Compound & System & Theory & Remark & Isotropic hyperfine coupling constant A_iso of the 17O nucleus with the most spin density, charge state -1 [MHz] \\
\hline
interstitial O near the interface of amorphous HfO2 on amorphous InGa3Zn2O8 & 0.1 Å into the amorphous HfO2 from interface 2, bonded to 1 Hf + 2 O at charge +2, bonded to 2 Hf + 1 In at charge -2 & HSE06 & one site in one model; this method missed its lab check & -57.9 \\